Simulation summary

amorphous Ga-Zn oxide (Ga:Zn = 5:1), nearest metal to an H on metal at an O vacancy holding one H (charge -1; with two electrons trapped on metals) by r2SCAN ΔSCF (remark: not checked against measurements; a learned potential made the glass) → Zn 2p binding energy shift scatter (1σ, 4 sites where the selected atom is Zn) 0.20 eV